Calculated properties

HSE06 run on In4Al3As2Sb5 (Cm) finished: calculated ε(lowest unoccupied) − ε(highest occupied) = 0.171 eV
PET-MAD-S 1.6 (machine-learned potential) run on α-NiS (P63/mmc), (10-10) surface, 5.9 Å film finished: surface energy = 0.4 J/m2